Crystal	Space group	Case	Method	Remark	Activation energy for diffusion with a frozen-in vacancy concentration [eV]
HfN (hafnium mononitride)	#225	vacancy-mediated zinc diffusion, on N's site, paired with a vacancy of N	r²SCAN	this method missed its lab check	3.25
NiAl (nickel monoaluminide)	#221	vacancy-mediated germanium diffusion, on Al's site, paired with a vacancy of Al	RPBE on r2SCAN geometries	the same calculation in r2SCAN missed its lab check; an upper bound	1.53
WC (tungsten carbide)	#187	vacancy-mediated molybdenum diffusion, on W's site, paired with a vacancy of W	r²SCAN	this method missed its lab check	3.93
RuAl (ruthenium aluminide)	#221	vacancy-mediated tin diffusion, on Al's site, paired with a vacancy of Al	RPBE on r2SCAN geometries	the same calculation in r2SCAN missed its lab check; a structure wasn't relaxed in its final electronic state; the vacancy wasn't relaxed in its final electronic state	2.73
TaSi2 (tantalum disilicide)	#180	vacancy-mediated platinum diffusion, on Si's site, paired with a vacancy of Si	PBEsol on r2SCAN geometries	the same calculation in r2SCAN missed its lab check	0.93
CoSi2 (cobalt disilicide)	#225	vacancy-mediated aluminum diffusion, on Si's site, paired with a vacancy of Si	r²SCAN	this method missed its lab check; a structure wasn't relaxed in its final electronic state; a saddle isn't fully relaxed; an upper bound	1.67
Al3Sc (scandium trialuminide)	#221	vacancy-mediated germanium diffusion, on Al's site, paired with a vacancy of Al	r²SCAN	this method missed its lab check	0.93
CuAl2 (copper dialuminide)	#140	vacancy-mediated molybdenum diffusion, on Al's site, paired with a vacancy of Al	r²SCAN	this method missed its lab check	0.96
ZrN (zirconium mononitride)	#225	vacancy-mediated silicon diffusion, on N's site, paired with a vacancy of N	RPBE on r2SCAN geometries	the same calculation in r2SCAN missed its lab check	3.05
MoSi2	I4/mmm	Ru migration by the vacancy mechanism, on Mo's site, paired with a vacancy of Mo	PBEsol on r2SCAN geometries	the same calculation in r2SCAN missed its lab check; may not be converged with the cell's size; an upper bound	6.00
TiN (titanium mononitride)	#225	vacancy-mediated aluminum diffusion, on Ti's site, paired with a vacancy of Ti	optB86b-vdW on r2SCAN geometries	the same calculation in r2SCAN missed its lab check	3.69
WSi2 (tungsten disilicide)	#139	vacancy-mediated tin diffusion, on Si's site, paired with a vacancy of Si	PBEsol on r2SCAN geometries	the same calculation in r2SCAN missed its lab check; may not be converged with the cell's size	0.39